Simulation summary

crystal  symmetry  case  method  remark  residual resistivity in the dilute limit (averaged over directions) [μΩ cm per at.%]
Al3Zr  I4/mmm  Zr on Al's site, the 4d Al site, D023 structure  PBEsol + defect scattering theory  not checked against measurements  45.1
orthorhombic nickel monosilicide  Pnma, orthorhombic  interstitial F  PBEsol + defect scattering theory  not checked against measurements; a host atom left its site as it relaxed  17.5